According to r2SCAN+D3(BJ), NaGaSi (P6_3/mmc) has an atomic volume of 21.9 Å³ per atom. According to r²SCAN, a neutral Sr vacancy in SrTiPd6 (P4/mmm) (32-atom cell, from the pure elements) has a ΔEf of 3.08 eV.